Simulation summary

formula, case, theory, remark, (+2/0) charge transition level above the VBM of monoclinic ZrO2 [eV]
V_O near the m-ZrO2(001)/a-SiO2 interface, "layer: amorphous SiO2, distance from interface 2: 0.6 Å, bonded atoms: 1 Si + 1 Zr", HISS, one site in one model; not converged with the cell's size; the same calculation in HSE06 missed its lab check, 4.35